Calculated properties

Formula & Space group & Theory & Mixing energy relative to BaInSnH and BaAlSnH in the P3m1 structure [meV atom⁻¹] \\
\hline
Ba$_2$AlInSn$_2$H$_2$ & Pm, no. 6 & MACE-MPA-0 (machine-learned potential) & -2.803 \\